DFT results

Formula; Symmetry; Method; Lowest Γ-point phonon frequency excluding acoustic modes (imaginary reported as negative) [1/cm]
Zn6Au2PdTa3; Cmmm; PET-OMat-S (machine-learned potential); 42.77
In2CuPd2; I4/mmm; PET-OMat-S (machine-learned potential); 66.13
In5GaAs3Sb3; Pmm2; SevenNet-l3i5 (machine-learned potential); 32.06
Ni5Nb2Ta2; Immm; PET-OMat-S (machine-learned potential); 76.80